1. Fe₅GaP (P4/mmm, tetragonal), Mn_Fe (12-fold site), 1 in 20: PET-OMat-S (machine-learned potential) ΔE_sub 0.02 eV
2. MgZn₂WO₆ (R3, rhombohedral), In_Zn (3-fold site), 1 in 8: DFT (PBEsol) ΔE_sub 1.03 eV
3. Ag₂SnSiTe₄ (Fmm2, orthorhombic), Al_Sn, 1 in 4: MACE-MPA-0 (machine-learned potential) ΔE_sub -0.14 eV
4. rhombohedral BaBiO₃, Sn_Bi (site 1 of 2), 1 in 6: PET-OMat-S (machine-learned potential) ΔE_sub -1.58 eV
5. La₂BiO₂ (I4/mmm, tetragonal), N_O, 1 in 10: r2SCAN+D3(BJ) ΔE_sub 4.33 eV
6. PdSnSe₃ (C2/m, monoclinic), Al_Pd, 1 in 6: hybrid DFT (HSE06) (remark: doubtful: it includes the strain energy of another functional's geometry) ΔE_sub 0.67 eV
7. beta-B₃Si, Fe_Si (site 1 of 2), 1 in 8: MACE-MPA-0 (machine-learned potential) ΔE_sub 1.26 eV
8. Ti₆Ir₇Al₁₆ (Fm-3m, cubic), As_Al (13-fold site), 1 in 16: hybrid DFT (HSE06) ΔE_sub 1.09 eV
9. Ba₂CaB₂S₆ (C2/m, monoclinic), Se_S (site 1 of 2), 1 in 18: SevenNet-l3i5 (machine-learned potential) ΔE_sub 0.44 eV
10. TiSe (P-6m2, hexagonal), S_Se, 1 in 18: r2SCAN+D3(BJ)-ATM ΔE_sub -0.73 eV
11. MgYGe (I4/mmm, tetragonal), Sn_Ge, 1 in 10: DFT (LDA) (remark: doubtful: it includes the strain energy of another functional's geometry) ΔE_sub 0.35 eV
12. RuRhPt₂Al₄ (P4mm, tetragonal), Au_Ru, 1 in 4: BEEF-vdW ΔE_sub 1.52 eV
13. NbSi4C5 (P3m1), Ta substituting for Nb, 1 in 7: GAM (remark: doubtful: it includes the strain energy of another functional's geometry) ΔE_sub -0.05 eV
14. YRh₄Ga₆ (P-6m2, hexagonal), Co_Rh (10-fold site), 1 in 12: hybrid DFT (HSE06) (remark: doubtful: a missing or small moment may come from starting with too little spin, or none) ΔE_sub 1.96 eV
15. AgCu₄Al₃ (Pmma, orthorhombic), Pb_Ag, 1 in 4: PET-OMat-S (machine-learned potential) ΔE_sub 1.75 eV
16. Sc₅Ge₃ (P6₃/mcm, hexagonal), Ti_Sc (8-fold site), 1 in 20: MACE-MPA-0 (machine-learned potential) ΔE_sub 0.34 eV
17. In6P2As3Sb (P3m1), Sn substituting for P (site 1 of 2), 1 in 6: PET-MAD-S 1.6 (machine-learned potential) ΔE_sub 0.69 eV
18. Sc2ZrS3 (P63/mmc), Mo substituting for Zr, 1 in 6: DFT (PBEsol) ΔE_sub 3.30 eV
19. Chevrel-phase Mo₃Te₄, Ti_Mo, 1 in 12: DFT (r2SCAN) ΔE_sub -0.74 eV
20. W₂Ir₃Zn (P4/mmm, tetragonal), Cd_Zn, 1 in 4: r2SCAN+SOC (remark: doubtful: it includes the strain energy of another functional's geometry) ΔE_sub 1.07 eV
21. TiPd₂ (I4/mmm, tetragonal), In_Ti, 1 in 9: DFT (PBEsol) ΔE_sub 0.63 eV
22. Rh₄CuZnGa₂ (P4/mmm, tetragonal), Ag_Cu, 1 in 4: r2SCAN+D3(BJ)-ATM ΔE_sub 0.97 eV
23. CdZnSeTe (Pm, monoclinic), Bi_Te (next to 1 Cd and 3 Zn), 1 in 8: DFT (PBEsol) ΔE_sub 1.99 eV
24. YCuS2 (P212121), P substituting for S (site 1 of 2), 1 in 16: DFT (r2SCAN) ΔE_sub 2.34 eV
25. InGa₃PAs₃ (Pmm2, orthorhombic), Be_Ga (next to 3 As and 1 P), 1 in 12: hybrid DFT (HSE06) (remark: doubtful) ΔE_sub 1.12 eV
26. Hf₃Co₂Cu₃ (P31m, trigonal), Rh_Co, 1 in 6: hybrid DFT (HSE06) ΔE_sub -1.49 eV
27. MgCd₂Zn₂O₅ (Cm, monoclinic), Fe_Zn (site 2 of 2), 1 in 6: WC (remark: doubtful: it includes the strain energy of another functional's geometry) ΔE_sub 0.83 eV
28. La₂FePdO₆ (R-3, rhombohedral), Pt_Pd, 1 in 4: DFT (PBEsol) (remark: not the ground state) ΔE_sub 0.18 eV
29. BaPd4Bi2 (P42/mnm), Sb substituting for Bi, 1 in 8: vdW-DF3-opt2 (remark: doubtful: it includes the strain energy of another functional's geometry) ΔE_sub -0.55 eV
30. rhombohedral BaTiO₃, H_O, 1 in 21: MACE-MPA-0 (machine-learned potential) ΔE_sub 3.83 eV
31. Au₇Cu₂ (P-62m, hexagonal), Li_Au (12-fold site), 1 in 21: MACE-MPA-0 (machine-learned potential) ΔE_sub -1.23 eV
32. Zr₄Ni₇Ge₆ (Im-3m, cubic), Sb_Ge, 1 in 12: DFT (LDA) (remark: doubtful: it includes the strain energy of another functional's geometry) ΔE_sub 0.63 eV